DFT results

- In4As3PS4 [Cm]: r²SCAN formation energy from the elements -0.43 eV/atom